Compound	Case	Functional	Remark	Isotropic ²⁹Si hyperfine parameter A_iso [MHz]	Anisotropic HF interaction constant b for ²⁹Si (defined by A∥ = a + 2b) [MHz]
elemental silicon	boron-vacancy complex (B_{Si}–Vac_{Si}), charge 0, spin 1/2, about Cs symmetry, nucleus: Si with 4 Si at 2.35 to 2.36 Å, 3.81 Å from the atom with the most spin, mean of 2 alike	r2SCAN on HSE06 geometries	the isotropic part lacks core polarization	-31.0	-4.54